Computed values

When Sc5PTe4 [Immm] is calculated with DFT-PBEsol, the near-Fermi-level density of states (DOS, window half-width ≈ 0.2 eV) is 0.695 states/eV per atom, the Voigt–Reuss–Hill shear modulus is 36.30 GPa, the E_Hill is 93.63 GPa, the Poisson's ratio (Voigt–Reuss–Hill average) is 0.290, the polycrystalline P-wave velocity is 4.721 km/s and the transverse acoustic velocity vT in polycrystalline form is 2.569 km/s.
When Rh2MnIn [P4/mmm] is calculated with r2SCAN+SOC, the near-Fermi-level density of states (DOS, window half-width ≈ 0.2 eV) is 0.407 states/eV per atom, the largest local magnetic moment (spin contribution) is 3.980 μB and the max. abs. orbital moment on a single atom is 0.013 μB.
We ran SCAN on BaScGa2O6 [R-3] and found that its near-Fermi-level density of states (DOS, window half-width ≈ 0.2 eV) is 1.297 states/eV per atom.
We ran DFT-PBEsol on Sc6RuTe2 [P-62m] (-2.25% uniaxial deformation along [1-100], cell otherwise fixed) (remark: doubtful: the cells may differ in a second way, such as a distortion that only some of them made, so their differences needn't come from the stated change) and found that its near-Fermi-level density of states (DOS, window half-width ≈ 0.2 eV) is 0.994 states/eV per atom.
We ran LDA+SOC on Sr2Pd3AgBi4 [P-4m2] and found that its near-Fermi-level density of states (DOS, window half-width ≈ 0.2 eV) is 0.420 states/eV per atom.
When SmNiSi [I41md] is calculated with HISS, the near-Fermi-level density of states (DOS, window half-width ≈ 0.2 eV) is 0.476 states/eV per atom, the spin polarization around the Fermi energy is 9.97 % and the largest local magnetic moment (spin contribution) is 5.059 μB.
We ran OFR2 on Sr2PdLiAs2 [P-6m2] and found that its near-Fermi-level density of states (DOS, window half-width ≈ 0.2 eV) is 0.522 states/eV per atom.
We ran vdW-DF-cx on MgTiAg4 [Cmmm] and found that its near-Fermi-level density of states (DOS, window half-width ≈ 0.2 eV) is 0.491 states/eV per atom.
When NbSnPtS6 [P3m1] (+3.38% shear, axes [1-100] and [11-20]) is calculated with r2SCAN+rVV10, the near-Fermi-level density of states (DOS, window half-width ≈ 0.2 eV) is 0.255 states/eV per atom, the strain energy is 4.438 meV atom⁻¹ and the shear stress σs is 2.058 GPa.
We ran GFN1-xTB (tight binding) on GeSiC [Ima2] (9 GPa) (remark: doubtful: it relaxed to a cell whose proportions differ from the given one's by over 8%) and found that its near-Fermi-level density of states (DOS, window half-width ≈ 0.2 eV) is 0.309 states/eV per atom.
When TaPd3 [Pmmn] is calculated with hybrid DFT (HSE06), the near-Fermi-level density of states (DOS, window half-width ≈ 0.2 eV) is 0.378 states/eV per atom, the Voigt–Reuss–Hill shear modulus is 77.00 GPa, the E_Hill is 207.3 GPa, the Poisson's ratio (Voigt–Reuss–Hill average) is 0.346, the polycrystalline P-wave velocity is 4.891 km/s and the transverse acoustic velocity vT in polycrystalline form is 2.370 km/s.
When ZrNbO4 [R-3m] (+1% uniaxial strain along [0001]) is calculated with DFT-PBEsol, the near-Fermi-level density of states (DOS, window half-width ≈ 0.2 eV) is 1.014 states/eV per atom, the strain energy is 0.438 meV atom⁻¹ and the σ_uniaxial (tensile > 0) is 1.048 GPa.
When Pt3Al4 [R-3m] (lattice fixed to that of Rh3Al4) is calculated with DFT (r2SCAN), the near-Fermi-level density of states (DOS, window half-width ≈ 0.2 eV) is 0.320 states/eV per atom.
We ran DFT-PBEsol on AuCu2Al [P4/mmm] and found that its near-Fermi-level density of states (DOS, window half-width ≈ 0.2 eV) is 0.300 states/eV per atom and its average electron speed at the Fermi level is 10.88 10⁵ m/s.
We ran DFT-PBEsol on IrCu2Al3 [P-3m1] and found that its near-Fermi-level density of states (DOS, window half-width ≈ 0.2 eV) is 0.268 states/eV per atom.
We ran DFT-PBEsol on Y3RhPd2Ga3 [P-62m] and found that its near-Fermi-level density of states (DOS, window half-width ≈ 0.2 eV) is 0.697 states/eV per atom.